Crystal  Symmetry  Case  Theory  Remark  Result  experimental value
rock-salt BaO  Fm-3m  -  PBEsol  -  Poisson's ratio (Hill average) 0.288; longitudinal speed of sound in a polycrystal 4.613 km/s; transverse speed of sound in a polycrystal 2.516 km/s; elastic Debye temperature 303.1 K  Poisson's ratio 0.256 (rock salt, single crystal, 298 K, Hill average from single-crystal constants, ultrasonic pulse), longitudinal speed of sound 4.523 km/s (rock salt, 298 K, adiabatic, Hill average of single-crystal constants, ultrasonic pulse), transverse speed of sound 2.43 km/s (rock salt, 298 K, adiabatic, Hill average of single-crystal constants, ultrasonic pulse), Debye temperature 370 K (rock salt, calorimetric, from very high temperature heat capacity)
K2NaLaF6  I4/m  -0.75% biaxial strain in the (001) plane  r2SCAN  -  energy relative to the unstrained cell 0.703 meV/atom; mean in-plane stress, positive in tension -0.514 GPa  -
Ga4SbAs3  #6  -  PBEsol+D3(BJ)  doubtful: it includes the strain energy of another functional's geometry  energy relative to the P63mc order 4.649 meV/atom  -
BaAgGa2  #63  -  r²SCAN+SOC  -  formation energy -0.37 eV/atom  -
Hf2NiSi2  #12  -  PET-OMat-S (machine-learned potential)  -  bulk modulus 166 GPa  -
NiCo4Ge2  #166  (0001) plane strained biaxially by -1.5%  PBEsol  -  strain normal to the (0001) plane 1.005 %  -
Ni6SiGe  #166  ε_[0001] = +1%, uniaxial  PBEsol  -  volume 10.7 Å³/atom  -
tetragonal caesium superoxide  #139  (001) plane strained biaxially by +1.2%  WC  doubtful: the average over energy may be far from the value at the Fermi level itself, and can even change the other way  density of states within about 0.2 eV of the Fermi level 2.289 states/eV per atom  -